Calculated properties

## reduced-density amorphous InGaZnO₄ (ρ = 5.24 g cm⁻³), O atom (of a hydroxyl; neighbours Ga at 1.88 Å (which has 4 O), Zn at 2.17 Å (4 O); H at 0.972 Å; 0.97 Å from the defect) at interstitial H (charge +1; as a hydroxyl; nearest metals Ga at 2.4 Å, Zn at 2.7 Å, Zn at 2.9 Å, Zn at 2.9 Å and Ga at 3.1 Å), spectrum broadened by 1 eV, photon energies calibrated using the experimental ZnO peak
r²SCAN with a full core hole results
remark: such values missed their lab check; a learned potential made the glass
photon energy at which the O K-edge absorption cross section first reaches 0.25 Mb: 533.55 eV
normalized first moment of the O K-edge XAS spectrum over 528–548 eV: 539.21 eV
position of the only O K-edge absorption peak: 536.8 eV